r2SCAN run on HoCrB4 (Pbam) finished: M_tot (excl. 4f) = 0.00 μB per formula unit
r2SCAN+rVV10 run on monoclinic C9H12N4O2S (C2/m) finished: volume per atom = 9.6 Å³ per atom
r2SCAN+rVV10 run on trigonal SrHgTc2O8 (P-3m1) finished: number of 5d electrons per mercury atom in filled states = 10, centre of gravity of the occupied Hg 5d states with respect to the top of the valence band = -4.01 eV, number of 4d electrons per technetium atom in filled states = 4.2, centre of gravity of the occupied Tc 4d states with respect to the top of the valence band = -5.82 eV, number of 2p electrons per oxygen atom in filled states = 4.7, centre of gravity of the occupied O 2p states with respect to the top of the valence band = -3.47 eV
r2SCAN run on tetragonal TiNbMoAl (P4mm) finished: DOS at the Fermi level = 0.40 per eV per atom
r2SCAN run on hexagonal Y3RhAg2In3 (P-62m) finished: optical dielectric constant (real part, 633 nm) = 0.76, dielectric loss factor ε″ at 633 nm wavelength = 23
r2SCAN run on monoclinic V6RuRh5 (P2/m) finished: net magnetic moment μ = 0.00 Bohr magnetons per atom
r2SCAN run on tetragonal La2NiPd4Sb3 (P-4m2) finished: ρλ along the worst axis = 58.6 ×10⁻¹⁶ Ω m²
r2SCAN run on tetragonal MoCr2Pt9 (P4/mmm) finished: electronic density of states N(EF) with SO coupling = 1.01 per eV per atom